According to r2SCAN+U, KNiO2 (space group C2/m) (remark: the magnetic order is undecided) has a highest magnetic moment on any atom of 0.83 Bohr magnetons, a μ_0M_s of 0.17 T and an energy advantage of parallel spin alignment over the best alternative arrangement of 0.0 meV per magnetic atom. At the r2SCAN+U level, Fe2Al2As2O9 (space group Pbam) shows a highest magnetic moment on any atom of 3.95 Bohr magnetons, a μ_0M_s of 0.00 T and an energy advantage of parallel spin alignment over the best alternative arrangement of -15 meV per magnetic atom.